Computed values

Formula  Space group  System  Functional  Remark  Surface energy γ [J/m^2]  experimental value
Pd$_{3}$In  P6$_{3}$/mmc  (0001) face, 9.1 Å film  rVV10  doubtful: it includes the strain energy of another functional's geometry  1.37  -
K$_{2}$NaI$_{3}$  Immm  (100) face, 7.2 Å film  DFT-r2SCAN  -  0.22  -
Cs5H4Br  C2/m  (110) surface, 13.0 Å film  BEEF-vdW  doubtful: it includes the strain energy of another functional's geometry  0.24  -
Hf$_{4}$BiAsP$_{2}$  P$\bar{6}$m2  (11$\bar{2}$0) face, 7.5 Å film  MACE-MPA-0 (machine-learned potential)  -  1.43  -
Ga4AlAs5  I-4  (100) surface, 18.0 Å film  DFT-r2SCAN  doubtful: it includes the strain energy of another functional's geometry  1.17  -
KHS  Cmcm  (100) surface, 9.3 Å film  WC  doubtful: it includes the strain energy of another functional's geometry  0.15  -
BaMg$_{2}$PtAu  I4mm  (100) face, 8.7 Å film  DFT-PBEsol  -  0.88  -
Sc$_{4}$S$_{5}$Se  C2/m  (010) face, 5.5 Å film  DFT-HSE06  -  0.83  -
ZrIr$_{2}$Si  Cmcm  (001) face, 10.3 Å film  DFT-HSE06  doubtful: it includes the strain energy of another functional's geometry  2.87  -
Li2MgIn  Fm-3m  (110) surface, 7.0 Å film  PET-OMAD-S (machine-learned potential)  -  0.66  -
CsHgBrI$_{2}$  P2$_{1}$/m  (010) face, 10.1 Å film  DFT-HSE06  -  0.05  -
V$_{7}$Pt  I4/mmm  (100) face, 4.2 Å film  MEAM (force field)  -  2.54  -
RuCu2Al6  P-3m1  (0001) surface, 10.2 Å film  r2SCAN+SOC  doubtful: it includes the strain energy of another functional's geometry  1.41  -
Ba2NF  R-3m  (10-10) surface, 5.7 Å film  DFT (LDA)  doubtful: it includes the strain energy of another functional's geometry  0.88  -
Rh3NiGa2  P4/mmm  (110) surface, 4.2 Å film  PET-OMat-S (machine-learned potential)  -  1.47  -
TaNb7  I4/mmm  (100) surface, 11.6 Å film  DFT-HSE06  doubtful: it includes the strain energy of another functional's geometry  2.32  -
CsC8  P6/mmm  (10-10) surface, 8.6 Å film  PET-OMat-S (machine-learned potential)  -  2.38  -
CaIrNiP$_{2}$  I$\bar{4}$m2  (100) face, 9.9 Å film  DFT-r2SCAN  -  1.05  -
CrCo$_{3}$  Pm$\bar{3}$m  (111) face, 6.0 Å film  MEAM (force field)  -  1.84  -
hcp Ag  P63/mmc  (10-11) surface, 10.9 Å film  BLYP  doubtful: it includes the strain energy of another functional's geometry  0.53  Ag (Fm-3m): mean surface energy 1.13 J/m²
TiNb$_{2}$Mo$_{6}$  P$\bar{1}$  (010) face, 13.3 Å film  HISS  doubtful: it includes the strain energy of another functional's geometry  3.09  -
MnPdS$_{2}$  R$\bar{3}$m  (11$\bar{2}$0) face, 7.8 Å film  MACE-MPA-0 (machine-learned potential)  -  0.64  -
CaNi4Sb2  I4/mcm  (100) surface, 7.6 Å film  DFT (LDA)  doubtful: it includes the strain energy of another functional's geometry  1.51  -
Sc$_{5}$Ir$_{4}$In  P4/mmm  (101) face, 9.2 Å film  WC  doubtful: it includes the strain energy of another functional's geometry  2.07  -
Ag$_{2}$Zn$_{3}$Ga$_{2}$  C2/m  (100) face, 13.0 Å film  r2SCAN+SOC  doubtful: it includes the strain energy of another functional's geometry  0.98  -
BiInSe$_{3}$  Pnma  (001) face, 13.5 Å film  DFT-PBEsol  -  0.12  -
Nb$_{8}$Fe  Fmmm  (001) face, 13.6 Å film  DFT-HSE06  doubtful: it includes the strain energy of another functional's geometry  2.45  -
ZrPtIn  F-43m  (110) surface, 4.5 Å film  PET-OMat-S (machine-learned potential)  -  1.27  -
Mo$_{4}$Rh$_{5}$Zn  P4/mmm  (110) face, 5.8 Å film  HSEsol  doubtful: it includes the strain energy of another functional's geometry  3.25  -
Ti$_{2}$Al  P$\bar{6}$2m  (10$\bar{1}$0) face, 13.0 Å film  PET-OMat-S (machine-learned potential)  -  1.67  -
SrCa3Zn2  P4mm  (110) surface, 10.5 Å film  DFT-PBEsol  -  0.59  -
Nb3As2P  Imm2  (010) surface, 5.1 Å film  DFT-PBEsol  -  2.83  -